Calculated properties

## oxygen vacancy near the interface between Al2O3 and Ga-terminated GaAs(001), 0.1 Å into the amorphous Al2O3 from interface 1, the upper cation-terminated (001) face of GaAs against Al2O3
HISS results
remark: one site in one model; shallow levels aren't counted; includes a wider rearrangement of the stack; a lower structure may be missing
q(E_F = E_VBM), GaAs: 2 e
stable charge state at the CBM of GaAs: 0.00 e

## a P vacancy near the interface of pseudomorphic In0.5Ga0.5P on GaAs(001), 6.3 Å into the In0.5Ga0.5P from interface 1, at a site bonded to 2 Ga + 2 In
HISS results
remark: one site in one model; shallow levels aren't counted; includes a wider rearrangement of the stack
q(E_F = E_VBM), GaAs: 1 e
stable charge state at the CBM of GaAs: -3 e